Simulation summary

1. clean monoclinic HfO₂(1̄11) surface, C atom (in C9H21O3Ti; bonded to 3 H and C; one of 6 alike) of the adsorbed product of the step Ti(OiPr)4 → Ti(OiPr)3* + OiPr*, coverage 0.76 per nm²: HSE06 ΔSCF on r2SCAN+rVV10 geometries (remark: not checked against measurements; the product may have lower forms) core-level C 1s binding-energy shift (relative to C bonded to 3 H and C in gaseous Ti(OiPr)4) 0.01 eV
2. diffusion of the interstitial O along the coincidence interface of RuAl(110) with Ti(0001), matched at 10:18 surface cells, rotated by 5.3°, Ti strained by -2.2% and -4.2%: RPBE (remark: the same calculation in r2SCAN missed its lab check; an idealized interface; the defect probably lies lower away from the interface) migration barrier (along [001]) 1.15 eV, migration barrier (along [1-10]) 1.15 eV, migration barrier in the easiest direction minus the bulk's -0.11 eV, migration barrier in the easiest direction minus the bulk's, plus the segregation energy -2.97 eV
3. shorted thin-film capacitor of wurtzite-structured AlN(0001) with Ti-terminated TiN(111) as top and bottom electrodes, 8 cation planes thick, rock-salt TiN strained to fit the film, abrupt single-domain model, with 2/3 N added for each outermost cation at its top interface, at the top electrode: r2SCAN+rVV10 (remark: this method missed its lab check; an electrode reconstructed; includes any change in the interface's bonding) change in the electron barrier on polarization switching (pointing away from the electrode minus toward it) 0.19 eV, effective screening length 0.006 Å
4. a shorted capacitor of polar (Pca21) Hf0.5Zr0.5O2 (001) between N-ended TiN(111) electrodes, 8 cation planes thick, ordered alloy, rock-salt TiN strained to fit the film, abrupt single-domain model, polarization counted from cubic fluorite, with 1/2 O added and 1/2 H added for each outermost cation at its top interface, at the top electrode: TASK on r2SCAN+rVV10 geometries (remark: the same calculation in r2SCAN+rVV10 missed its lab check; an electrode reconstructed; includes any change in the interface's bonding) change in the electron barrier on polarization switching (pointing away from the electrode minus toward it) 0.96 eV
5. 4H-carborundum, point defect Rh_{Si}, 4H polytype, charge -2, spin 3/2, on the hexagonal site of Si, about C3v symmetry, nucleus: Si with 4 C at 1.82 to 1.90 Å, 3.07 Å from the atom with the most spin, mean of 6 alike: PBEsol on HSE06 geometries net spin on the atom (in its Voronoi cell) 0.043 electrons
6. a perfect crystal of hcp Ru, pulled normal to (30-31) at 0 K with the lateral lattice held and no shear, in its smallest cell, which allows no slip, tension positive: RPBE normal stress (at 0% strain) 0.0 GPa, normal stress (at 3% strain) 14.3 GPa, normal stress (at 6% strain) 25.1 GPa, normal stress (at 9% strain) 32.9 GPa, normal stress (at 12% strain) 38.2 GPa, normal stress (at 15% strain) 41.6 GPa
7. hexagonal La2O3 in P-3m1, Y on La's site next to interstitial O, charge 0, at a 6-fold site of O, C1 symmetry, local vibrational mode: the only one, mainly a stretch of O-O: r2SCAN (remark: its lab check passed, but had no case like this) isotope shift of the harmonic wavenumber (¹⁸O in place of ¹⁶O at the defect's O) -26.2 cm-1, isotope shift of the harmonic wavenumber (¹⁸O in place of ¹⁶O at an O 1.46 Å from the defect's O) -25.8 cm-1
8. ordered Hf₀.₅Zr₀.₅O₂ in #4, point defect Ta_{Hf}, an ordered alloy: HSE06 (remark: spin-orbit coupling matters here, and is left out; less sure for a partly filled d or f shell; a charge may not be stable; the carriers may be the host's own; the host's gap may be too narrow; this method missed its lab check) transition level above valence band (-3/-4) 5.25 eV, transition level below conduction band (-3/-4) 0.49 eV
9. α-quartz silicon dioxide in #154, Hᵢ-C_{Si} associate, net spin 1 μB at charge 0 and 0 μB at charge -1, in a metastable form at charge -1: DD-r2SCAN (remark: it has rearranged away from the named sites; one charge is never the lowest (negative U)) transition level above valence band (0/-1) 8.09 eV, transition level below conduction band (0/-1) 2.50 eV
10. zirconium disilicide in #63, vacancy-mediated migration of Mo, on Zr's site, paired with a vacancy of Zr, axes c < a < b: optB86b-vdW on r2SCAN geometries (remark: not checked against measurements; an upper bound; activation energies built on it missed their lab check) migration barrier (along [100]) 4.66 eV, upper bound on the migration barrier (within the (010) plane) 4.87 eV, upper bound on the migration barrier (in all three dimensions) 5.86 eV, top of the highest hop in which the guest moves (above the lowest guest-vacancy pair) 4.24 eV
11. single Fe atom adsorbed on monolayer 1T-HfS₂: HSE06+D3(BJ)//r2SCAN+rVV10 (remark: the same calculation in r2SCAN+rVV10 missed its lab check on metal adatoms) adsorption energy from the free atom (negative if bound) -2.634 eV
12. β-Si₃N₄(0001) covered with NH₂ (6.0 nm⁻²) and NH (6.0 nm⁻²), band of the bend of NH bonded to two Si (the lower in wavenumber of 2 such; 2 modes per cell) at the reacting site before the step N-H* + MoCl5 → N-MoCl4* + HCl, 1.5 nm² cell: r2SCAN+rVV10 (remark: not checked against measurements) infrared intensity (per cell, field normal to the surface) 0.3 km/mol
13. near-interfacial As vacancy in the Al₂O₃/GaAs(001) heterostructure (Ga-terminated substrate), 7.6 Å into the GaAs from interface 1, the upper cation-terminated (001) face of GaAs against Al2O3, at a site bonded to 4 Ga: TASK (remark: one site in one model; one charge is only metastable; the same calculation in HSE06 missed its lab check) transition level above valence band of GaAs (+3/+2) -0.22 eV, transition level above valence band of GaAs (+3/+1) -0.43 eV, transition level above valence band of GaAs (+2/+1) -0.65 eV
14. Mo(C₆H₆)₂* → Mo(C₆H₆)* + C₆H₆* step on Si-terminated tetragonal-phase MoSi₂(112) at an Cl pre-coverage of 6.1 nm⁻², 1.65 nm² cell: harmonic transition-state theory on optB88-vdW//rev-vdW-DF2 (remark: the same calculation in rev-vdW-DF2 missed its lab check on clean surfaces' barriers; the surface itself rearranges; includes a transfer of charge that depends on the cell, and is probably overstated; the barrier may be too high, as the path starts above the reactants' lowest state; the layer rearranges into a higher form than its reference, and a lower one may exist; the search may have missed a lower arrangement of the layer; may include a further rebuilding of the surface; only an estimate, as no saddle converged; may be too fast, as any rise to the separated fragments isn't counted) log10 of the forward rate constant in s⁻¹ (200 °C) -14.3, log10 of the forward rate constant in s⁻¹ (300 °C) -9.6, log10 of the forward rate constant in s⁻¹ (400 °C) -6.3
15. titanium in #194, P at a vacancy trap site, P next to 12 Ti, including the vacancy's formation, P taken from P2 gas: PBEsol on rescaled r2SCAN geometries (remark: not checked against measurements) solution energy (without zero-point energy) -3.14 eV, solution energy (with zero-point energy from r2SCAN) -3.13 eV
16. splitting of an adsorbed CO species into atomic C and atomic O, both adsorbed on Rh(100): r2SCAN+rVV10//rev-vdW-DF2 (remark: the same calculation in rev-vdW-DF2 missed its lab check) activation barrier from the adsorbed reactant 2.01 eV, energy of the transition state relative to the gas-phase reactant -0.32 eV